First-principles data

According to HSE06, the (100) surface of Ti6RuFe in I4/mmm (10.6 Å film) (remark: doubtful: it includes the strain energy of another functional's geometry) has a surface energy σ of 2.17 J m⁻².

At the HSE06 level, the (10-10) surface of ScRuSi in P-62m (5.9 Å film) (remark: doubtful: it includes the strain energy of another functional's geometry) shows a surface energy σ of 2.45 J m⁻².